Calculated properties

crystal	system	functional	remark	result
the aqueous oxidation of the Si-Si bond of Si(SiH3)(OH)2-SiH3 (a cluster model of silicon) by H2O2	2 further explicit waters, etchant at 1 mol/L, multistep oxidation	LC-ωPBE-D3(BJ)/SMD//B3LYP-D4	this method missed its lab check; the change with temperature is unreliable	log₁₀(k_TST/s⁻¹) per bond (80 °C, [etchant] = 1 M) -3.6
aqueous cleavage of the Zn-O bond of Zn(OH)(H2O)2-OIn(OH)2(H2O) (a cluster model of an oxide of In, Ga, Zn or Sn, such as IGZO or ITO) by acid hydrolysis with H3O⁺	3 further explicit waters, etchant at 1 mol/L, hydrolysis	r2SCAN-D4/SMD//B3LYP-D4	this method missed its lab check; the change with temperature is unreliable; the metal has fewer neighbors than in many solids, so may react far more easily than its film; the metal may hold too few waters; ωB97M-V's barriers on metals are below measured ones; forms with a further bridge, which can be much lower, were left out	log₁₀(k_TST/s⁻¹) per bond (80 °C, [etchant] = 1 M) 9.5; log₁₀(k_TST/s⁻¹) per bond (160 °C, [etchant] = 1 M) 10.0
aqueous cleavage of the Si-O bond of SiF-O at a bridgehead of the cage Si(OSiH2O)3SiH (a cluster model of SiO2) by HF2⁻	3 further explicit waters, etchant at 1 mol/L, associative path	PBE0-D3(BJ)/SMD//B3LYP-D4	this method missed its lab check; the change with temperature is unreliable	log₁₀(k_TST/s⁻¹) per bond (80 °C, [etchant] = 1 M) 3.3
H3PO4 attack on a Si(OH)2F-OSi(OH)3 cluster representing SiO2 with Si–O bond rupture in aqueous medium	no further explicit waters, etchant at 1 mol/L, associative path	PBE0-D3(BJ)/SMD//B3LYP-D4	this method missed its lab check; the change with temperature is unreliable	log₁₀(k_TST/s⁻¹) per bond (80 °C, [etchant] = 1 M) 2.9; log₁₀(k_TST/s⁻¹) per bond (160 °C, [etchant] = 1 M) 2.8
acidic Zn–Te hydrolysis (cluster: Zn(OH)(H2O)2-TeH, model for: ZnTe, etchant: aq. H3O⁺)	3 further explicit waters, etchant at 1 mol/L, hydrolysis	ωB97M-V/C-PCM//B3LYP-D4	this method missed its lab check; the change with temperature is unreliable; the metal has fewer neighbors than in many solids, so may react far more easily than its film; the metal may hold too few waters; ωB97M-V's barriers on metals are below measured ones	log₁₀(k_TST/s⁻¹) per bond (80 °C, [etchant] = 1 M) 6.4; log₁₀(k_TST/s⁻¹) per bond (160 °C, [etchant] = 1 M) 7.7
cleavage of the Si–Si bond in the Si cluster model Si(SiH3)2F-SiH3 by aqueous NH2O⁻	3 further explicit waters, etchant at 1 mol/L, associative path	PBE0-D3(BJ)/SMD//B3LYP-D4	this method missed its lab check; the change with temperature is unreliable; rough, as its top isn't a saddle	log₁₀(k_TST/s⁻¹) per bond (80 °C, [etchant] = 1 M) 2.7
SiH2(GeH3)-H + H2O2 + NH3 in water, oxidation at the Si-H bond (cluster model of SiGe)	3 further explicit waters, etchant at 1 mol/L, its parts already together, multistep oxidation	LC-ωPBE-D3(BJ)/SMD//B3LYP-D4	this method missed its lab check; the change with temperature is unreliable	log10 of the reaction rate per bond in 1/s from the Eyring equation at 80 °C with the preassociated etchant complex at 1 M -8.3
aqueous oxidation of the Si-Sb bond of SiF3-SbH2 (a cluster model of antimony-doped silicon) by H2O2	3 further explicit waters, etchant at 1 mol/L, multistep oxidation	r2SCAN-D4/SMD//B3LYP-D4	this method missed its lab check; the change with temperature is unreliable	log₁₀(k_TST/s⁻¹) per bond (80 °C, [etchant] = 1 M) 7.2
W–O bond cleavage in WO2(OH)-OWO2OH (a cluster model of WO3) by OH⁻ in aqueous solution	6 further explicit waters, etchant at 1 mol/L, hydrolysis	r2SCAN-D4/SMD//B3LYP-D4	this method missed its lab check; the change with temperature is unreliable; the metal has fewer neighbors than in many solids, so may react far more easily than its film; the metal may hold too few waters; ωB97M-V's barriers on metals are below measured ones; forms with a further bridge, which can be much lower, were left out	log₁₀(k_TST/s⁻¹) per bond (80 °C, [etchant] = 1 M) 7.2
Ge-H bond oxidation of GeH3-H by H2O2/HF in water	3 further explicit waters, etchant at 1 mol/L, its parts already together, one-step oxidation	r2SCAN-D4/SMD//B3LYP-D4	this method missed its lab check; the change with temperature is unreliable; B3LYP-D4 and ωB97M-V disagree, so the saddle may be misplaced; ωB97M-V's barriers for Ge and SiGe are far above those from measured etch rates	log10 of the reaction rate per bond in 1/s from the Eyring equation at 80 °C with the preassociated etchant complex at 1 M -0.9
Si(OH)3–NHSi(CH3)3 + H2O (aqueous Si–N cleavage assisted by H3PO4, SiCN cluster model)	3 further explicit waters, etchant at 1 mol/L, associative path	r2SCAN-D4/SMD//B3LYP-D4	this method missed its lab check; the change with temperature is unreliable; ωB97M-V's Si-N barriers are far below those from measured etch rates	log₁₀(k_TST/s⁻¹) per bond (80 °C, [etchant] = 1 M) 7.5; log₁₀(k_TST/s⁻¹) per bond (160 °C, [etchant] = 1 M) 6.6
aqueous reaction between the NH2O⁻ anion and Si(OH)2F-CH2SiH3 (a cluster analogue of SiC or SiCO) that breaks the Si–C linkage	3 further explicit waters, etchant at 1 mol/L, associative path	r2SCAN-D4/SMD//B3LYP-D4	this method missed its lab check; the change with temperature is unreliable; B3LYP-D4 and ωB97M-V disagree, so the saddle may be misplaced	log₁₀(k_TST/s⁻¹) per bond (80 °C, [etchant] = 1 M) -7.1
Si(SiH3)(OH)2-H + ClO⁻ reaction (aqueous Si-H oxidation, cluster model of Si)	3 further explicit waters, etchant at 1 mol/L, multistep oxidation	r2SCAN-D4/SMD//B3LYP-D4	this method missed its lab check; the change with temperature is unreliable; only the oxidant's O transfer was searched, and its Cl transfer may be much faster	log₁₀(k_TST/s⁻¹) per bond (80 °C, [etchant] = 1 M) 7.2
the aqueous cleavage of the Si-Cl bond of Si(SiH3)3-Cl (a cluster model of silicon after a halogen's etch) by HO2⁻ (keeping its O-O bond)	3 further explicit waters, etchant at 1 mol/L, associative path	LC-ωPBE-D3(BJ)/SMD//B3LYP-D4	this method missed its lab check; the change with temperature is unreliable; rough, as its top isn't a saddle	log₁₀(k_TST/s⁻¹) per bond (80 °C, [etchant] = 1 M) 8.8
breaking of the silicon–silicon bond in Si(SiH3)3-SiH3 (a molecular model of silicon) by the F⁻ anion with the NH4⁺ cation in water	3 further explicit waters, etchant at 1 mol/L, its parts already together, direct path with no adduct	PBE0-D3(BJ)/SMD//B3LYP-D4	this method missed its lab check; the change with temperature is unreliable	log10 of the reaction rate per bond in 1/s from the Eyring equation at 80 °C with the preassociated etchant complex at 1 M -9.7
the aqueous oxidation of the Si-Si bond of SiH2-SiH2 in the ring SiH2(SiH2)4 (a cluster model of amorphous silicon) by peracetic acid	3 further explicit waters, etchant at 1 mol/L, multistep oxidation	r2SCAN-D4/SMD//B3LYP-D4	this method missed its lab check; the change with temperature is unreliable	log₁₀(k_TST/s⁻¹) per bond (80 °C, [etchant] = 1 M) -0.7
Mo-O bond breaking by F⁻(aq) in MoO3 modeled as a MoO2(OH)-OMoO2OH cluster	no further explicit waters, etchant at 1 mol/L, a path on which the metal first binds the new group	PBE0-D3(BJ)/SMD//B3LYP-D4	this method missed its lab check; the change with temperature is unreliable; the vibrations don't confirm a saddle; the metal has fewer neighbors than in many solids, so may react far more easily than its film; the metal may hold too few waters; with so few waters the barrier may be far off; ωB97M-V's barriers on metals are below measured ones; forms with a further bridge, which can be much lower, were left out	log₁₀(k_TST/s⁻¹) per bond (80 °C, [etchant] = 1 M) 10.0
oxidation of the Si–H bond in the silicon cluster model Si(SiH3)(OH)2–H by aqueous H2SO5	3 further explicit waters, etchant at 1 mol/L, its parts already together, multistep oxidation	ωB97M-V/C-PCM//B3LYP-D4	this method missed its lab check; the change with temperature is unreliable	log10 of the reaction rate per bond in 1/s from the Eyring equation at 80 °C with the preassociated etchant complex at 1 M -3.1; log10 of the reaction rate per bond in 1/s from the Eyring equation at 130 °C with the preassociated etchant complex at 1 M -2.2
the aqueous cleavage of the Si-B bond of SiF3-BH3⁻ (a cluster model of boron-doped silicon) by HF2⁻	3 further explicit waters, etchant at 1 mol/L, associative path	DLPNO-CCSD(T)/CBS//B3LYP-D4 plus ωB97M-V/SMD solvation	this method missed its lab check; the change with temperature is unreliable; continuum solvation is poor at so high a charge	log₁₀(k_TST/s⁻¹) per bond (80 °C, [etchant] = 1 M) -5.1
Ge–Si bond cleavage in GeH2(OH)-SiH3 (SiGe cluster model) by OH⁻ and N(CH3)4⁺ in aqueous solution	3 further explicit waters, etchant at 1 mol/L, its parts already together, associative path	PBE0-D3(BJ)/SMD//B3LYP-D4	this method missed its lab check; the change with temperature is unreliable; ωB97M-V's barriers for Ge and SiGe are far above those from measured etch rates	log10 of the reaction rate per bond in 1/s from the Eyring equation at 80 °C with the preassociated etchant complex at 1 M -1.3
aqueous Si-N acid hydrolysis of SiF3-NHSiH3 (SiN cluster model) with H3O⁺	no further explicit waters, etchant at 1 mol/L, associative path	DLPNO-CCSD(T)/CBS//B3LYP-D4 plus ωB97M-V/SMD solvation	this method missed its lab check; the change with temperature is unreliable; with so few waters the barrier may be far off; ωB97M-V's Si-N barriers are far below those from measured etch rates	log₁₀(k_TST/s⁻¹) per bond (80 °C, [etchant] = 1 M) -0.6; log₁₀(k_TST/s⁻¹) per bond (160 °C, [etchant] = 1 M) 1.4
aqueous cleavage of the Hf-N bond of Hf(NH2)3-NHHf(NH2)3 (a cluster model of a nitrogen-rich nitride of Hf) by F⁻	3 further explicit waters, etchant at 1 mol/L, a path on which the metal first binds the new group	PBE0-D3(BJ)/SMD//B3LYP-D4	this method missed its lab check; the change with temperature is unreliable; another path, with a much lower barrier, may be taken instead; the metal has fewer neighbors than in many solids, so may react far more easily than its film; the metal may hold too few waters; ωB97M-V's barriers on metals are below measured ones; forms with a further bridge, which can be much lower, were left out	log₁₀(k_TST/s⁻¹) per bond (80 °C, [etchant] = 1 M) 5.4
aqueous Si-Si cleavage reaction between HF and the SiH(SiH3)2-SiH3 cluster model of silicon	6 further explicit waters, etchant at 1 mol/L, direct path with no adduct	r2SCAN-D4/SMD//B3LYP-D4	this method missed its lab check; the change with temperature is unreliable	log₁₀(k_TST/s⁻¹) per bond (80 °C, [etchant] = 1 M) -6.7
SiGe cluster model GeH2(SiH3)-H undergoing Ge-H oxidation by H2SO5 in water	3 further explicit waters, etchant at 1 mol/L, its parts already together, one-step oxidation	PBE0-D3(BJ)/SMD//B3LYP-D4	this method missed its lab check; the change with temperature is unreliable; B3LYP-D4 and ωB97M-V disagree, so the saddle may be misplaced; ωB97M-V's barriers for Ge and SiGe are far above those from measured etch rates	log10 of the reaction rate per bond in 1/s from the Eyring equation at 80 °C with the preassociated etchant complex at 1 M -3.8; log10 of the reaction rate per bond in 1/s from the Eyring equation at 130 °C with the preassociated etchant complex at 1 M -2.7
the aqueous cleavage of the Si-N bond of Si(NH2)F2-NHSiH3 (a cluster model of silicon nitride) by OH⁻ with N(CH3)4⁺	3 further explicit waters, etchant at 1 mol/L, its parts already together, associative path	PBE0-D3(BJ)/SMD//B3LYP-D4	this method missed its lab check; the change with temperature is unreliable; ωB97M-V's Si-N barriers are far below those from measured etch rates	log10 of the reaction rate per bond in 1/s from the Eyring equation at 80 °C with the preassociated etchant complex at 1 M 5.3
aqueous cleavage of the Si-P bond in Si(OH)3-PH2 (cluster model of phosphorus-doped silicon) by OH⁻	3 further explicit waters, etchant at 1 mol/L, associative path	DLPNO-CCSD(T)/CBS//B3LYP-D4 plus ωB97M-V/SMD solvation	this method missed its lab check; the change with temperature is unreliable	log₁₀(k_TST/s⁻¹) per bond (80 °C, [etchant] = 1 M) 4.2
the aqueous oxidation of the Ge-Si bond of Ge(OH)2F-SiH3 (a cluster model of SiGe) by peracetic acid	3 further explicit waters, etchant at 1 mol/L, multistep oxidation	PBE0-D3(BJ)/SMD//B3LYP-D4	this method missed its lab check; the change with temperature is unreliable; ωB97M-V's barriers for Ge and SiGe are far above those from measured etch rates	log₁₀(k_TST/s⁻¹) per bond (80 °C, [etchant] = 1 M) 2.2
aqueous-phase reaction of HF plus H3O⁺ with the indium silicate model cluster In(OH)2(H2O)–OSi(OH)3 that breaks the In–O bond	3 further explicit waters, etchant at 1 mol/L, its parts already together, a path on which the metal first binds the new group	PBE0-D3(BJ)/SMD//B3LYP-D4	this method missed its lab check; the change with temperature is unreliable; the metal has fewer neighbors than in many solids, so may react far more easily than its film; the metal may hold too few waters; ωB97M-V's barriers on metals are below measured ones; forms with a further bridge, which can be much lower, were left out	log10 of the reaction rate per bond in 1/s from the Eyring equation at 80 °C with the preassociated etchant complex at 1 M 5.9
HF attack on a Si(OH)3-OSi(OH)3 cluster representing SiO2 with Si–O bond rupture in aqueous medium	1 further explicit water, etchant at 1 mol/L, associative path	ωB97M-V/C-PCM//B3LYP-D4	this method missed its lab check; the change with temperature is unreliable	log₁₀(k_TST/s⁻¹) per bond (80 °C, [etchant] = 1 M) 0.6
wet-etch step in which OH⁻(aq) cleaves the Si-Si bond of SiH3-SiH3 (cluster model of Si)	no further explicit waters, etchant at 1 mol/L, associative path	PBE0-D3(BJ)/SMD//B3LYP-D4	this method missed its lab check; the change with temperature is unreliable; the vibrations don't confirm a saddle; with so few waters the barrier may be far off	log₁₀(k_TST/s⁻¹) per bond (80 °C, [etchant] = 1 M) 7.6
Sn-O bond breaking by F⁻(aq) in SnO2 modeled as a Sn(OH)3-OSn(OH)3 cluster	4 further explicit waters, etchant at 1 mol/L, a path on which the metal first binds the new group	r2SCAN-D4/SMD//B3LYP-D4	this method missed its lab check; the change with temperature is unreliable; the metal has fewer neighbors than in many solids, so may react far more easily than its film; the metal may hold too few waters; ωB97M-V's barriers on metals are below measured ones; forms with a further bridge, which can be much lower, were left out	log₁₀(k_TST/s⁻¹) per bond (80 °C, [etchant] = 1 M) 4.4
the aqueous cleavage of the Si-Ge bond of SiH2(OH)-Ge(SiH3)3 (a cluster model of SiGe) by F⁻	3 further explicit waters, etchant at 1 mol/L, associative path	r2SCAN-D4/SMD//B3LYP-D4	this method missed its lab check; the change with temperature is unreliable; ωB97M-V's barriers for Ge and SiGe are far above those from measured etch rates	log₁₀(k_TST/s⁻¹) per bond (80 °C, [etchant] = 1 M) 6.4